First-principles data

gas-phase reaction CH3CH(CH3)NH2 → CH3CHNH2 + CH3 by r2SCAN-D4//PBE0-D3(BJ) => enthalpy of reaction at 298 K 307.8 kJ mol⁻¹
one Pt atom on free-standing monolayer 1H-MoS2 with one S vacancy in the upper face, where it lands from below by r2SCAN+rVV10 (remark: this method missed its lab check) => h above the central plane of the sheet -2.70 Å
Si(100)-(2×1) surface with every surface dimer terminated by one Cl per atom, etch step (*Si)SiCl3 + Cl(g) → *Si• + SiCl4(g) (Cl• breaking the last Si-Si back bond; once the site has reacted with 2 Cl2; Ge in place of one of the site's Si neighbours), 1.18 nm² cell by HSE06-D3(BJ)//r2SCAN+rVV10 with a CCSD(T) cluster correction (remark: this method missed its lab check on barriers; a lower path may exist; includes the strain of a crowded layer; semilocal DFT tends to lower or remove radicals' barriers; without the halogen atom's spin-orbit coupling) => transition-state energy relative to the separated reactants 0.51 eV
glassy InGaZnO4, O atom (bonded to 1 In, 1 Ga and 1 Zn at 1.89 to 2.12 Å), defect-free, quenched sample 1 by r²SCAN (remark: such values missed their lab check; a learned potential made the glass) => electric quadrupole coupling constant C_Q of the O-17 nucleus -3.04 MHz, η (EFG) 0.79
clean Ru(0001) surface, reaction Ru(C6H6)(chd) → C12H13Ru* + H* (by C-H scission; Ru(C6H6)(chd) = (benzene)(1,3-cyclohexadiene)ruthenium) at a full inhibitor layer of acetylacetone (enol) (bound by Hacac → C5H7O2* + ½ H2; 2.5 per nm²), less one molecule per cell,, 1.57 nm² cell, gas at 10 Pa by transition-state theory on rev-vdW-DF2//r2SCAN+rVV10 (remark: not checked against measurements; a spectator ligand has slipped on or left its metal; with estimated vibrations) => Arrhenius activation energy for reaction from the adsorbed state (250 °C) 0.80 eV, log10(k/s⁻¹) from the adsorbed state at 250 °C 5.2, log10 of the fraction of impinging molecules that react at 250 °C -6.4
pristine (110) surface of NiAl, reaction [C6H6N]* + HfCl4 → Cl* + [C6H6N]HfCl3 at a full inhibitor layer of aniline (bound by aniline → C6H6N* + ½ H2; 4.3 per nm²), less one molecule per cell,, 0.92 nm² cell, gas at 10 Pa by transition-state theory on r2SCAN+rVV10 (remark: not checked against measurements; from a constrained structure, not a true saddle; with estimated vibrations) => log10 of the net turnover frequency in s⁻¹ at 150 °C, neglecting competing reactions 0.9, log10 of the net turnover frequency in s⁻¹ at 250 °C, neglecting competing reactions 0.8, log10 of the net turnover frequency in s⁻¹ at 350 °C, neglecting competing reactions 0.8
amorphous SiO2 between Mo(110) electrodes with 1.8 more O per nm², model's 4 Mo atoms bonded to nine Mo and one O in the electrode in a stack by PBEsol on r2SCAN geometries (remark: atoms' shifts narrowly missed their lab check; one small model of the interface; the stack has a lower, rebuilt form) => average initial-state Mo 3d core-electron binding energy shift (ΔCEBE) from the mean line in the electrode interior 0.02 eV, minimum Mo 3d initial-state CLS with respect to the average line position in the electrode interior -0.03 eV, maximum initial-state Mo 3d core-level shift relative to the mean line inside the electrode 0.14 eV
gas-phase electron-impact dissociative ionization MoBr(CO) + e⁻ → Br⁺ + Mo(CO) + 2e⁻ by r2SCAN-D4//ωB97X-D3(BJ) (remark: not checked against measurements) => thermochemical threshold at 0 K 16.03 eV
subsurface H interstitial at the Si-terminated Mo3Si(110) surface, 1.5 H atoms/nm², most stable site up to 2.15 Å deep by r2SCAN+rVV10 on rescaled rev-vdW-DF2 geometries (remark: the same calculation in rev-vdW-DF2 missed its lab check on pure metals) => E_abs(H) vs. ½ H2(g) (exothermic if < 0) 0.71 eV, energy relative to the H adatom 0.79 eV
B1 MgO with 4 substitutional Be on the Mg sublattice per 16-formula-unit supercell, one quasi-random cell, (111) film clamped to the lattice of NbN, space group P1, pseudocubic axes a ≤ b ≤ c by r2SCAN+rVV10 (remark: not checked against measurements; the rock-salt cell is probably only metastable; the rock-salt cell is far from its ideal form; for one orientation of the dopants) => lattice constant a 4.236 Å, cell parameter along the b axis 4.252 Å, cell parameter along the c axis 4.513 Å, volume per f.u. 20.19 Å^3, largest cell-angle deviation Δθ_max from 90° 6.2 degrees
CF4(ads) on bare monoclinic-phase ZrO2(-111), coverage 0.75 per nm², intact by RPBE-D3//r2SCAN+rVV10 (remark: not checked against measurements) => E_ads (negative for stable adsorption) -0.13 eV
a free-standing (011) film of 8 cation layers cut from monoclinic (P21/c) HfO2, with 2 H2O taken up on each face per 37 Å² cell by one-shot HSE06 on r2SCAN+rVV10 orbitals and geometries (remark: not checked against measurements; sensitive to the arrangement of H; the k-mesh can miss a band edge) => ionization energy averaged over both surfaces 7.54 eV, χ (mean of both faces) 1.65 eV, calculated electronic band gap (counting any surface states) 5.90 eV
the aqueous cleavage of the Si-N bond of Si(NHSiH3)3-NH2 (a cluster model of silicon nitride) by water (helped by H3PO4), 3 further explicit waters, etchant at 1 mol/L, associative path by LC-ωPBE-D3(BJ)/SMD//B3LYP-D4 (remark: this method missed its lab check) => relative Gibbs energy of the pre-reactive complex (25 °C, separated reactants as zero) -8.1 kJ mol⁻¹, Gibbs free energy change at 25 °C from the separated reactants to transition state 1 (Si-O bond-forming step) 26.4 kJ mol⁻¹, Gibbs free energy of the first intermediate (adduct) relative to the separated reactants at 25 °C -25.9 kJ mol⁻¹, ΔG(TS2, 2 H transfers) vs. separated reactants at 25 °C -2.9 kJ mol⁻¹, G(INT2, adduct) − G(separated reactants) at 25 °C -38.6 kJ mol⁻¹, ΔG(TS3, Si–O formation) vs. separated reactants at 25 °C 10.4 kJ mol⁻¹
the fcc Ir(111) / 15.6 O atoms per nm² / fcc Ir(111) junction, listed from the bottom up, close-packed rows parallel, the two leads twinned by r²SCAN (remark: an idealized interface; a lower structure may exist) => ⟨q_Bader⟩ of interlayer O -0.84 e, closest O-Ir approach 1.98 Å
alpha-alumina [R-3c, no. 167], substitutional nitrogen on the oxygen site (NO), charge +2, spin 1/2, about C1 symmetry, nucleus: Al with 5 O at 1.75 to 2.08 Å and 1 N at 2.06 Å, 2.06 Å from the atom with the most spin by DD-PBE0 on HSE06 geometries => e²qQ/h of ²⁷Al 5.66 MHz, site spin magnetisation (Voronoi-cell integration) 0.007 electrons
B at the Σ11 (113)[1-10] STGB of Rh (fcc), interstitial, 2.78 solute atoms per nm² by LAK + Landauer transport (remark: the same calculation in r2SCAN missed its lab check on pure metals' clean boundaries; may not be converged) => change in specific resistance relative to the clean grain boundary 0.034 fΩ m², areal resistance 0.220 fΩ m², mean reflection coefficient for electrons 34.4 %, area-normalised Landauer conductance, G/A 1.563 ×10¹⁵ S/m²
ordered Hf0.5Zr0.5O2 [Pc, no. 7], hafnium vacancy (VHf), polar orthorhombic phase, Hf and Zr in alternate (001) planes, charge -1, spin 1/2, about C1 symmetry by PBEsol on HSE06 geometries (remark: the state is in doubt) => total hafnium spin population 0.01 electrons, total oxygen spin population 0.99 electrons, total zirconium spin population 0.00 electrons
gas-phase dissociation Hdmae → CH2NMe2 + CH2OH, parent molecule: 2-dimethylaminoethanol by PBE0-D3(BJ)//ωB97X-D3(BJ) (remark: not checked against measurements) => dissociation energy at 0 K 3.21 eV
gas-phase dissociative electron attachment e⁻ + VCp2 → VCp⁻ + Cp by ωB97M-V//ωB97X-D3(BJ) (remark: not checked against measurements; a ground state's spin is unsure) => thermochemical threshold at 0 K 4.75 eV
rutile TiO2/ZrO2 (110) superlattice, 2 and 2 cation planes in turn, stress-free, space group P-1, the ideal rutile cell's axes a ≤ b, single domain at 0 K and fixed strain by LDA (remark: the same calculation in r2SCAN+rVV10 missed its lab check; undoped rutile TiO2 comes out much too soft) => average total (electronic + ionic) dielectric constant 53.5, zero-frequency relative permittivity along the layer normal 51.7, static κ along the a axis 39.0, static permittivity ε_b 41.4, static relative permittivity along the c axis 80.1
AlClI2 on Al/Sc-terminated Al3Sc(111) by optB88-vdW//rev-vdW-DF2 (remark: the same calculation in rev-vdW-DF2 missed its lab check) => adsorption energy (negative values indicate binding) -2.35 eV, formation energy w.r.t. Al(s) + HCl(g) + HI(g) + H2(g) -5.40 eV
Sb_Sn in free-standing monolayer 1T-SnSe2 by r2SCAN+rVV10 + spin-orbit coupling (remark: such values missed their lab check) => charge-state transition level (+/0) referenced to the VBM 0.37 eV, charge-state transition level (+/0) under the CBM 0.71 eV, vacuum-referenced (+1/0) charge transition level -5.93 eV, charge-state transition level (0/-) referenced to the VBM 0.94 eV, charge-state transition level (0/-) under the CBM 0.13 eV, vacuum-referenced (0/-1) charge transition level -5.35 eV
Hf5Sn4 [P6_3/mcm, no. 193] by r²SCAN => lattice constant a 8.732 Å, unit-cell edge length c 5.884 Å
gaseous VCl2, name: vanadium dichloride by ωB97M-V//ωB97X-D3(BJ) => energy of the relaxed cation relative to the cation at the neutral geometry -0.29 eV, energy of the relaxed anion relative to the anion at the neutral geometry -0.20 eV
Cu2O(100) with 5.6 bridging OH per nm² (a model of copper's native oxide), carrying the product of O-H* + MoCl5 → O-MoCl4* + HCl, reaction MoCl4* + H2 → MoHCl3* + HCl, 1.43 nm² cell, gas at 10 Pa by transition-state theory on optB88-vdW//r2SCAN+rVV10 (remark: not checked against measurements) => k_B T² d ln k_des/dT for the gaseous product at 250 °C 0.25 eV, log10 of the rate coefficient for desorption of the gaseous product in s⁻¹ at 250 °C 12.4
unsupported ultrathin film of rutile-phase TiO2 (P42/mnm) consisting of 10 cation planes parallel to (001), 2×2 cell, with 2 × (O replaced by 2 F) on each face per 84 Å² cell by r2SCAN+rVV10 (remark: not checked against measurements) => layer-averaged bond length for cation layer 1 (layer 1 outermost, both faces averaged) 1.829 Å, layer-averaged bond length for cation layer 2 (layer 1 outermost, both faces averaged) 1.915 Å, layer-averaged bond length for cation layer 3 (layer 1 outermost, both faces averaged) 1.936 Å, layer-averaged bond length for cation layer 4 (layer 1 outermost, both faces averaged) 1.941 Å, layer-averaged bond length for cation layer 5 (layer 1 outermost, both faces averaged) 1.943 Å
gaseous YCl2Br, name: bromodichloroyttrium by CCSD(T)//ωB97X-D3(BJ) (remark: not checked against measurements) => ionization energy without geometry relaxation 10.97 eV, IE_ad 10.30 eV, vertical electron affinity 1.45 eV, EA_adiab 1.60 eV, first VDE of the corresponding monoanion 1.73 eV
TiN(100) from a bare start, with 2.8 N per nm² substituted, each by 3 F, reaction N(surface) + 3/2 F2(g) → 3 F(surface) + 1/2 N2(g), 0.71 nm² cell by RPBE//r2SCAN+rVV10 (remark: not checked against measurements; a rebuilt layer, which a real surface needn't reach) => avg. reaction energy, zero to current coverage -9.82 eV
(Mg, Sn)-codoped w-GaN with Mg on 25% and Sn on 25% of cation sites, stress-free, one quasi-random Ga24Mg12Sn12N48 cell by r2SCAN+rVV10 => theoretical density 5.599 g/cm³, effective polar phonon frequency normal to the c axis 512 cm⁻¹, effective polar phonon frequency along the c axis 485 cm⁻¹
sinoite (disilicon dinitride oxide), carbon–vacancy defect pair (CN–VO), charge 0, spin 1/2, about C1 symmetry by DD-PBE0 on HSE06 geometries => total carbon spin population 0.79 electrons, total nitrogen spin population 0.10 electrons, total oxygen spin population 0.03 electrons, total silicon spin population 0.07 electrons
Pca2₁ Hf0.5Zr0.5O2 with 9.38% Be on cation sites, compensated by vacancies on 4.69% of O sites, stress-free, one quasi-random Zr15Hf14Be3O61 cell, single domain, axis 1 the long one and 3 along the polarization as counted from fluorite by r²SCAN (remark: not checked against measurements) => piezoelectric strain constant d33 -0.8 pm/V, piezoelectric strain constant d31 -2.7 pm/V, piezoelectric strain constant d32 -2.0 pm/V, piezoelectric strain constant d15 -0.9 pm/V, piezoelectric strain constant d24 5.8 pm/V, thin-film piezoelectric coefficient d33,f along c, substrate-clamped -2.35 pm/V
second intermediate of In-As bond breaking in the aqueous etching of InAs by HCl (modeled with the In(OH)2(H2O)-AsH2 cluster), 3 further explicit waters, etchant at 1 mol/L, its parts already together, a path on which the metal first binds the new group; at this point: with the bond whole and a new group other than water on the metal by ωB97M-V/SMD//B3LYP-D4 => WBI of the In–As bond to the leaving group 0.48, intrinsic atomic orbital partial charge on the central indium atom 1.35 e, charge of the departing As atom in the intrinsic atomic orbital basis 0.29 e, WBI(In–Cl, new bond) 0.67